Calculated properties

[ωB97M-V//ωB97X-D3(BJ)] gas-phase dissociative electron attachment e⁻ + NbEtCl4 → NbEtCl3 + Cl⁻ (remark: not checked against measurements): thermodynamic threshold (T = 0 K) = -0.52 eV
[r2SCAN-D4//ωB97X-D3(BJ)] AlH⁻ formation through loss of neutral AsH3 in DEA to gaseous AlH(AsH3) (remark: not checked against measurements; the neutral has a lower form): thermodynamic threshold (T = 0 K) = -0.16 eV
[B2GP-PLYP-D3(BJ)//ωB97X-D3(BJ)] gas-phase dissociative electron attachment e⁻ + Si(nBu)F2 → SiF2⁻ + nBu (remark: not checked against measurements): thermodynamic threshold (T = 0 K) = 1.40 eV
[CCSD(T)//ωB97X-D3(BJ)] Li⁺ + Cl⁻ ion-pair channel in gas-phase electron–LiCl collisions (remark: not checked against measurements): thermodynamic threshold (T = 0 K) = 6.64 eV
[PBE0-D3(BJ)//ωB97X-D3(BJ)] gas-phase dissociative electron attachment e⁻ + MoEtCl4 → MoCl4 + C2H5⁻ (remark: not checked against measurements): thermodynamic threshold (T = 0 K) = 1.29 eV
[r2SCAN-D4//ωB97X-D3(BJ)] the gas-phase dissociative electron attachment e⁻ + CH3CHF2 → CHF2CH2⁻ (as loosely held pieces) + H, parent molecule: 1,1-difluoroethane (remark: not checked against measurements): thermodynamic threshold (T = 0 K) = 2.57 eV
[B2GP-PLYP-D3(BJ)//ωB97X-D3(BJ)] gas-phase dissociative ionization e⁻ + AlH(SiMe3) → Al(SiMe3) + H⁺ + 2 e⁻ (remark: not checked against measurements): thermodynamic threshold (T = 0 K) = 15.86 eV
[r2SCAN-D4//ωB97X-D3(BJ)] gas-phase dissociative electron attachment e⁻ + InMe2 → InMe + CH3⁻ (remark: not checked against measurements): thermodynamic threshold (T = 0 K) = 1.20 eV